model 2 of the SiO2/Si(001) interface, O vacancy (charge 0; 2.5 Å into the amorphous SiO2 from the interface; nearest its centre are Si at 1.2 Å, Si at 1.3 Å and O at 2.3 Å) in a stack | PBEsol on HSE06 geometries (remark: atoms' shifts narrowly missed their lab check; one small model of the interface) | initial-state Si 2p XPS shift produced by the defect at a single atomic site 1.2 Å from its center -0.05 eV | initial-state Si 2p XPS shift produced by the defect at a single atomic site 1.3 Å from its center 0.00 eV | initial-state O 1s XPS shift produced by the defect at a single atomic site 2.3 Å from its center 0.08 eV | defect-induced initial-state O 1s binding-energy shift averaged over 2 atoms 2.4 Å from the defect center 0.08 eV | defect-induced initial-state O 1s binding-energy shift averaged over 2 atoms 2.5 Å from the defect center 0.01 eV | initial-state O 1s XPS shift produced by the defect at a single atomic site 2.6 Å from its center 0.06 eV
dielectric stack of HfO2 on nitrided SiO2 on the (001) surface of silicon, Si dangling bond (backed by two Si and one O) (charge -1; at the Si/SiO2 interface at the channel's lower face; nearest its centre are Si at 0.0 Å, O at 1.7 Å and Si at 2.4 Å) in a stack | PBEsol on HSE06 geometries (remark: atoms' shifts narrowly missed their lab check; one small model of the interface) | initial-state Si 2p XPS shift produced by the defect at a single atomic site 4.1 Å from its center -0.15 eV | initial-state O 1s XPS shift produced by the defect at a single atomic site 4.2 Å from its center -0.13 eV
SiO2 on a 4H-SiC(11-20) substrate, C vacancy (charge -2; 3.8 Å into the 4H-SiC from the interface; nearest its centre are Si at 1.2 Å, Si at 1.8 Å and Si at 1.9 Å) in a stack | PBEsol on HSE06 geometries (remark: atoms' shifts narrowly missed their lab check; one small model of the interface) | initial-state Si 2p XPS shift produced by the defect at a single atomic site 1.2 Å from its center -0.94 eV | initial-state Si 2p XPS shift produced by the defect at a single atomic site 1.8 Å from its center -1.31 eV | change in Si 2p binding energy on introducing the defect (initial-state model, single atom, lower in value of 2 kinds of site 1.9 Å from the defect centre) -1.40 eV | initial-state Si 2p core-electron binding energy shift (ΔCEBE) induced by the defect on one atom lying 1.9 Å from its centre, the higher in value of 2 classes at that radius -1.34 eV | initial-state C 1s binding-energy shift caused by the defect (mean over 3 atoms 3.0 Å from the defect's centre, the 4th highest in value of 4 sorts there) -1.05 eV | defect-induced C 1s core-level binding energy shift (initial-state approximation, single atom at 3.0 Å from the defect centre, 3rd highest in value of 4 groups there) -0.74 eV